compound & space group & case & theory & result \\
\hline
Ba4SSe3 & Cmmm & -2.4% biaxial strain in the (100) plane & DFT (r2SCAN) & strain energy 10.38 meV atom⁻¹; average in-plane normal stress (+ tensile, − compressive) -1.998 GPa \\
Ga$_{4}$C$_{3}$ & R$\bar{3}$m, #166 & (0001) in-plane biaxial strain of -0.8% & DFT (r2SCAN) & strain energy 2.117 meV atom⁻¹; average in-plane normal stress (+ tensile, − compressive) -3.491 GPa \\
SnBe$_{2}$GeP$_{4}$ & I$\bar{4}$, #82 & (001) in-plane biaxial strain of -0.5% & DFT (r2SCAN) & strain energy 0.472 meV atom⁻¹; average in-plane normal stress (+ tensile, − compressive) -0.818 GPa \\
kesterite SnZnCu$_{2}$Se$_{4}$ & I$\bar{4}$, #82 & +4.5% shear deformation between [110] and [001] & DFT (LDA) & strain energy 5.478 meV atom⁻¹; σ$_{shear}$ 1.772 GPa \\